[PBEsol] C14 TiMn₂: lattice constant a = 4.672 Å, lattice constant c = 7.720 Å, density = 7.179 g/cm³, mean distance to the nearest neighbour = 2.440 Å, shortest distance from Ti to its first shell of neighbours = 2.741 Å, longest distance from Ti to its first shell of neighbours = 2.888 Å [experiment: a = 4.831, c = 7.939 Å (MgZn2 type, X-ray diffraction)]
[r2SCAN] Ta2Nb3C5 (C2/m): density = 10.37 g/cm³, mean distance to the nearest neighbour = 2.213 Å, lattice constant a = 10.50 Å, lattice constant b = 3.163 Å, lattice constant c = 7.758 Å, β of the conventional cell = 119.5 °
[LAK] ilmenite potassium metaantimonate: mean electron mass = 0.43 electron masses
[PBEsol] indium(I) chloride (Cmcm, orthorhombic), +1.2% [010] uniaxial strain: longest distance from In to its first shell of neighbours = 3.387 Å, mean transverse strain = -0.325 %
[PBEsol] Mn1 S4 Sr2 (I4/mmm, tetragonal), +3.6% biaxial strain parallel to (001), zero out-of-plane strain: density of states within about 0.2 eV of the Fermi level = 0.527 states/eV per atom, spin polarisation near the Fermi level = 22.71 %, largest spin moment on one atom = 3.149 μB, mean in-plane stress, positive in tension = 3.853 GPa
[PBE] hexagonal diamond (carbon): bulk modulus = 435 GPa [experiment: C (diamond, Fd-3m): bulk modulus 420 GPa (single crystal)]
[PBE] ordered In₀.₅Ga₀.₅Sb₀.₅As₀.₅ (P3m1, trigonal): density = 5.303 g/cm³, mean distance to the nearest neighbour = 2.639 Å, lattice constant a = 4.374 Å, lattice constant c = 14.41 Å, mean distance from the Sb site to its 4 nearest neighbours = 2.712 Å
[optB88-vdW] Mo1 S3 Se3 W2 (Cm, monoclinic), -1.5% equibiaxial strain in (001): calculated smallest direct gap = 1.595 eV
[rev-vdW-DF2] PbGeCl2I2 (R-3m): volume = 33 Å³ per atom
[PBEsol] TiRuIrAl (P4mm), +2.4% biaxial strain in the (110) plane: lattice constant a = 3.048 Å, lattice constant c = 6.126 Å, density = 10.75 g/cm³, mean distance to the nearest neighbour = 2.588 Å, shortest distance from Ti to its first shell of neighbours = 2.569 Å, longest distance from Ti to its first shell of neighbours = 3.151 Å
[r2SCAN+rVV10] As3 B5 Ga1 N3 (P3m1, trigonal), 4.5 GPa: calculated band gap = 0.0 eV
[r2SCAN] Mg1 O4 Sn1 Zn2 (C2/m, monoclinic), 12 GPa: lattice constant a = 9.924 Å, lattice constant b = 2.984 Å, lattice constant c = 5.865 Å, density = 6.560 g/cm³, mean distance to the nearest neighbour = 2.075 Å, shortest distance from Mg to its first shell of neighbours = 2.093 Å
[PBEsol] γ-TiCu (P4/nmm, tetragonal), 8 GPa: lattice constant a = 3.024 Å, lattice constant c = 5.757 Å, density = 7.029 g/cm³, mean distance to the nearest neighbour = 2.524 Å, shortest distance from Ti to its first shell of neighbours = 2.564 Å, longest distance from Ti to its first shell of neighbours = 3.078 Å [experiment: TiCu (amorphous) at ambient pressure: density 6.25 g/cm³; TiCu (B11, P4/nmm) at ambient pressure: a = 3.108 Å]
[PBEsol] Cd3 O8 Sc2 Sn1 (Cm, monoclinic): calculated smallest direct gap = 1.198 eV
[vdW-DF-cx] Au3 Ni3 Sn2 (Amm2, orthorhombic): calculated band gap = 0.0 eV
[r2SCAN] ordered Ti₀.₃₇₅Hf₀.₂₅Zr₀.₃₇₅Si (Pmm2, orthorhombic) (remark: doubtful: it includes the strain energy of another functional's geometry): energy of formation = -0.5 eV per atom